Calculated properties

- Hf5As4 (space group P-3m1, no. 164): r²SCAN heat of formation -0.95 eV/atom
- ScIn2GaN4 (space group Pmn21, no. 31): r²SCAN heat of formation -0.66 eV/atom